Calculations on the gas-phase ion-pair dissociation e⁻ + AlCl3(C2H4) → AlCl2(C2H4)⁺ + Cl⁻ + e⁻ with B2GP-PLYP-D3(BJ)//ωB97X-D3(BJ) (remark: not checked against measurements) yield a thermochemical reaction threshold ΔE(0 K) of 8.03 eV.
Calculations on the dissociative attachment process e + AsFCl → Cl + AsF⁻ in the gas phase with ωB97M-V//ωB97X-D3(BJ) (remark: not checked against measurements) yield a thermochemical reaction threshold ΔE(0 K) of 2.30 eV.
With B2GP-PLYP-D3(BJ)//ωB97X-D3(BJ), we obtain for the gas-phase dissociative electron attachment e⁻ + TiCpMe2 → TiCpMe + CH3⁻ (remark: not checked against measurements) a thermochemical reaction threshold ΔE(0 K) of 2.52 eV.
With ωB97M-V//ωB97X-D3(BJ), we obtain for the gas-phase dissociative ionization e⁻ + GaMe3(OMe2) → GaMe3⁺ + Me2O + 2 e⁻ (remark: not checked against measurements) a thermochemical reaction threshold ΔE(0 K) of 9.11 eV.
With B2GP-PLYP-D3(BJ)//ωB97X-D3(BJ), we obtain for the gas-phase ion-pair formation e⁻ + Rh(thd)(CO)2 → Rh(CO)2⁻ + thd⁺ (rearranged) + e⁻ (thd: 2,2,6,6-tetramethyl-3,5-heptanedionato) (remark: not checked against measurements) a thermochemical reaction threshold ΔE(0 K) of 7.87 eV.
Calculations on the dipolar dissociation (DD) channel e⁻ + SnH(NH2)2 → [NH2]⁻ + [SnH(NH2)]⁺ + e⁻ (gas phase) with r2SCAN-D4//ωB97X-D3(BJ) (remark: not checked against measurements) yield a thermochemical reaction threshold ΔE(0 K) of 9.47 eV.
With r2SCAN-D4//ωB97X-D3(BJ), we obtain for the gas-phase ion-pair formation e⁻ + Ta(NtBu)(OH) → Ta(NtBu)⁺ + OH⁻ + e⁻ (remark: not checked against measurements; a ground state's spin is unsure) a thermochemical reaction threshold ΔE(0 K) of 10.29 eV.
With B2GP-PLYP-D3(BJ)//ωB97X-D3(BJ), we obtain for the gas-phase dissociative electron attachment e⁻ + Sn(NHMe)(NEtMe) → Sn(NEtMe) + NHMe⁻ (remark: not checked against measurements) a thermochemical reaction threshold ΔE(0 K) of 2.55 eV.
With ωB97M-V//ωB97X-D3(BJ), we obtain for the gas-phase ion-pair dissociation e⁻ + AsOI → AsI⁺ + O⁻ + e⁻ (remark: not checked against measurements) a thermochemical reaction threshold ΔE(0 K) of 11.87 eV.
With B2GP-PLYP-D3(BJ)//ωB97X-D3(BJ), we obtain for the gas-phase dissociative ionization e⁻ + AcOnBu → CH3CH2CH2CH2O⁺ (rearranged) + CH3CO + 2 e⁻ (parent molecule: butyl acetate) (remark: this method's mean absolute error is over its lab check's limit) a thermochemical reaction threshold ΔE(0 K) of 10.22 eV.
Calculations on the gas-phase dissociative electron attachment e⁻ + AsCl2(NHtBu) → AsCl(NHtBu) + Cl⁻ with ωB97M-V//ωB97X-D3(BJ) (remark: not checked against measurements) yield a thermochemical reaction threshold ΔE(0 K) of -0.25 eV.
With CCSD(T)//ωB97X-D3(BJ), we obtain for the gas-phase reaction e + SnF → F⁺ + Sn + 2e (remark: not checked against measurements; an atom's spin-orbit lowering may be too small) a thermochemical reaction threshold ΔE(0 K) of 22.22 eV.
With ωB97M-V//ωB97X-D3(BJ), we obtain for the process AuF3(g) + e⁻ → AuF2(g) + F⁺(g) + 2e⁻ (remark: not checked against measurements) a thermochemical reaction threshold ΔE(0 K) of 19.16 eV.
With ωB97M-V//ωB97X-D3(BJ), we obtain for the gas-phase dissociative ionization e⁻ + PdCp(allyl) → PdCp + allyl⁺ + 2 e⁻ (remark: not checked against measurements; far from the other functionals; a structure keeps a stray imaginary mode) a thermochemical reaction threshold ΔE(0 K) of 10.80 eV.
With ωB97M-V//ωB97X-D3(BJ), we obtain for the gas-phase dissociative ionization e⁻ + SO(OH) → S(OH) + O⁺ + 2 e⁻ (remark: not checked against measurements; unsure, as CCSD(T) disagrees) a thermochemical reaction threshold ΔE(0 K) of 18.74 eV.
With ωB97M-V//ωB97X-D3(BJ), we obtain for the gas-phase dissociative ionization e⁻ + PtMe2 → PtMe⁺ + CH3 + 2 e⁻ (remark: not checked against measurements; spin-contaminated; lacks the spin-orbit correction) a thermochemical reaction threshold ΔE(0 K) of 11.54 eV.
With B2GP-PLYP-D3(BJ)//ωB97X-D3(BJ), we obtain for Cl atom elimination upon electron attachment to isolated GaCl(OH2) yielding Ga(OH2)⁻ as fragments held weakly together (remark: not checked against measurements) a thermochemical reaction threshold ΔE(0 K) of 4.47 eV.
With ωB97M-V//ωB97X-D3(BJ), we obtain for the gas-phase dissociative ionization e⁻ + Ru(allyl)Br(CO)2 → RuBr(CO)2 + allyl⁺ + 2 e⁻ (remark: not checked against measurements) a thermochemical reaction threshold ΔE(0 K) of 10.33 eV.
Calculations on the dissociative attachment process e + PO2I → O + POI⁻ in the gas phase with B2GP-PLYP-D3(BJ)//ωB97X-D3(BJ) (remark: not checked against measurements) yield a thermochemical reaction threshold ΔE(0 K) of 3.23 eV.
With CCSD(T)//ωB97X-D3(BJ), we obtain for the reaction MnO(g) + e⁻ → Mn⁺(g) + O⁻(g) + e⁻ (remark: not checked against measurements; some of this molecule's thresholds have a large triples correction) a thermochemical reaction threshold ΔE(0 K) of 9.71 eV.
Calculations on the gas-phase dissociative electron attachment e⁻ + IMe → C5H7N2 (SMILES [CH2]n1[c-][n+](C)cc1) + H⁻ (parent molecule: 1,3-dimethylimidazol-2-ylidene) with B2GP-PLYP-D3(BJ)//ωB97X-D3(BJ) (remark: not checked against measurements) yield a thermochemical reaction threshold ΔE(0 K) of 3.46 eV.
Calculations on the gas-phase dissociative electron attachment e⁻ + Me2C=CH2 → CH3C(CH)CH3⁻ + H (parent molecule: isobutene) with CCSD(T)//ωB97X-D3(BJ) (remark: not checked against measurements) yield a thermochemical reaction threshold ΔE(0 K) of 4.02 eV.
With CCSD(T)//ωB97X-D3(BJ), we obtain for the gas-phase ion-pair formation e⁻ + Ni(CO)(CNMe) → Ni(CO)⁺ + CNMe⁻ (as loosely held pieces) + e⁻ (CNMe: methyl isocyanide) (remark: not checked against measurements; some of this molecule's thresholds have a large triples correction) a thermochemical reaction threshold ΔE(0 K) of 10.11 eV.
Calculations on the gas-phase dissociative ionization e⁻ + SnFCl2 → SnCl2⁺ + F + 2 e⁻ with r2SCAN-D4//ωB97X-D3(BJ) (remark: not checked against measurements) yield a thermochemical reaction threshold ΔE(0 K) of 12.87 eV.